Simulation summary

crystal, system, theory, remark, "minimum removal energy over the sites sampled, any ligands coming from the surface [eV]"
"initially bare Si(100), with buckled dimers (p(2×2)), after adsorbing 8.5 Cl per nm²", "removal of one surface atom as SiCl3(g), 1.18 nm² cell", r2SCAN+rVV10, "not checked against measurements; a rebuilt layer, which a real surface needn't reach; an upper bound", 2.82